Relaxed structures from a DFT study of the aqueous oxidation of the Si-Si bond of SiHF2-SiH3 (a cluster model of silicon) by H2O2 with HF; 3 further explicit waters, its parts already together, multistep oxidation

They can include metastable forms and fragments. Learned potentials proposed many of the starting structures.

The reactants' complex (3 F, 13 H, 5 O and 2 Si atoms, singlet), relaxed in B3LYP-D4 in a continuum of water:
23
pbc="F F F"
F -0.241 -0.983 3.065
Si -0.211 0.113 1.856
F -1.154 1.296 2.468
Si 1.975 0.913 1.637
O -0.324 2.076 -0.215
O 0.311 1.931 -1.5
F -2.854 1.495 -0.959
O -2.352 -0.683 -1.839
O 0.335 -0.779 -1.772
O 1.271 -1.999 0.484
H -0.98 -0.49 0.762
H 2.869 0.137 2.535
H 2.454 0.779 0.243
H 2.02 2.342 2.041
H -1.282 1.989 -0.438
H 0.384 0.945 -1.604
H -2.66 0.549 -1.326
H -1.361 -0.795 -1.812
H -2.713 -1.383 -1.271
H 0.773 -1.127 -2.563
H 0.72 -1.272 -1.004
H 0.805 -2.822 0.704
H 2.213 -2.233 0.509

The products' complex (3 F, 13 H, 5 O and 2 Si atoms, singlet), relaxed in B3LYP-D4 in a continuum of water:
23
pbc="F F F"
F 0.435 0.613 -1.968
Si -1.111 0.091 -1.677
F -1.306 1.409 -0.574
Si -1.18 -2.669 -0.425
O 2.457 -0.349 -0.271
O -1.233 -1.006 -0.418
F -0.878 -1.168 -2.822
O -0.767 -0.039 2.145
O 1.504 1.033 1.687
O 0.589 3.063 0.415
H -2.255 0.596 -2.454
H 0.127 -3.166 -0.912
H -2.279 -3.235 -1.24
H -1.357 -3.076 0.989
H 1.893 -0.056 -1.012
H 1.936 0.474 0.945
H 0.185 3.741 0.98
H -1.023 -0.362 1.248
H -0.765 -0.823 2.717
H 1.202 1.905 1.235
H 3.363 -0.113 -0.525
H -0.163 2.583 -0.001
H 0.624 0.556 1.937

An intermediate (3 F, 13 H, 5 O and 2 Si atoms, singlet), relaxed in B3LYP-D4 in a continuum of water:
23
pbc="F F F"
F -1.825 0.619 3.225
Si -1.628 0.241 1.567
F -0.476 -0.906 1.934
Si -0.834 2.375 0.982
O -0.446 0.825 -2.459
O 0.984 0.845 -2.341
F -1.406 -0.237 -0.19
O -0.427 -2.635 -0.958
O 1.785 -1.395 -1.173
O 2.221 -0.859 1.283
H -3.006 -0.285 1.456
H 0.476 2.262 0.278
H -0.647 3.279 2.149
H -1.779 3.038 0.04
H -0.746 0.41 -1.612
H 1.167 1.65 -1.818
H -0.811 -2.919 -1.803
H -0.96 -1.859 -0.672
H 0.918 -1.961 -1.136
H 2.012 -1.159 -0.193
H 1.53 -0.534 -1.624
H 1.314 -0.825 1.648
H 2.585 0.03 1.419

The products' complex (3 F, 13 H, 5 O and 2 Si atoms, singlet), relaxed in B3LYP-D4 in a continuum of water:
23
pbc="F F F"
F -2.496 1.841 1.571
Si -1.836 0.772 0.433
F -2.942 -0.373 0.804
Si -0.036 0.89 2.867
O -1.235 -0.412 -0.896
O -0.401 0.59 1.266
F 2.218 -1.212 -1.675
O 0.224 0.367 -2.931
O 2.031 0.529 -0.04
O 0.131 -2.605 -0.416
H -2.008 1.739 -0.66
H -1.058 0.282 3.749
H 0.059 2.346 3.119
H 1.279 0.257 3.11
H -0.72 -0.045 -1.682
H 2.133 1.402 -0.454
H 0.961 -2.309 -0.842
H 0.987 -0.227 -2.795
H -0.154 0.106 -3.786
H 1.12 0.521 0.344
H 2.159 -0.452 -0.969
H 0.361 -2.733 0.518
H -0.777 -1.273 -0.637

An intermediate (3 F, 13 H, 5 O and 2 Si atoms, singlet), relaxed in B3LYP-D4 in a continuum of water:
23
pbc="F F F"
F 0.502 0.694 -1.168
Si -0.784 1.636 -0.688
F -0.652 2.599 -2.089
Si -0.237 3.403 0.768
O 0.08 0.398 1.665
O -1.053 0.452 0.773
F -1.889 -1.753 0.503
O 0.201 -2.938 -0.439
O 1.771 -1.74 1.148
O 0.561 -1.673 -2.629
H -2.126 1.127 -1.058
H -0.798 3.24 2.135
H -0.745 4.691 0.222
H 1.242 3.533 0.89
H 1.422 -1.837 -3.047
H -0.335 0.497 2.541
H -1.508 -0.763 0.627
H 0.893 -2.521 0.215
H -0.681 -2.586 -0.114
H 1.197 -0.984 1.42
H 1.967 -2.228 1.963
H 0.607 -0.758 -2.285
H 0.366 -2.489 -1.354

An intermediate (3 F, 13 H, 5 O and 2 Si atoms, singlet), relaxed in B3LYP-D4 in a continuum of water:
23
pbc="F F F"
F -3.092 0.741 2.588
Si -1.939 0.599 1.326
F -2.005 -1.054 1.378
Si -0.381 1.78 2.664
O -0.954 -0.067 -1.184
O -0.555 0.528 0.098
F 2.284 -1.453 -1.72
O 0.825 0.67 -2.756
O 1.95 -0.426 0.4
O -0.28 -2.463 -1.188
H -2.854 1.148 0.301
H -0.259 1.099 3.983
H -0.927 3.143 2.919
H 0.989 1.945 2.112
H -0.243 0.315 -1.884
H 2.548 0.324 0.553
H 0.668 -2.381 -1.42
H 1.464 -0.065 -2.629
H 0.559 0.635 -3.689
H 1.032 -0.041 0.352
H 2.188 -0.989 -0.773
H -0.3 -2.885 -0.313
H -0.717 -1.107 -1.119
